Formula, Symmetry, System, Method, Remark, Surface energy per unit area [J/m2]
Ba2CdAsBi, Cmc21, "(100) slab, thickness t = 4.7 Å", PBEsol+D3(BJ), doubtful: it includes the strain energy of another functional's geometry, 0.78
TiMnO4, P2/c, "(001) slab, thickness t = 4.9 Å", SevenNet-0 (machine-learned potential), not the ground state, 0.76